First-principles data

Sn0.133Pb0.867Se in Fm-3m, random substitutional alloy
functional: r²SCAN+rVV10
formation energy: -0.64 eV/atom

Nb4AlC3 in P63/mmc
functional: r2SCAN meta-GGA
formation energy: -0.65 eV/atom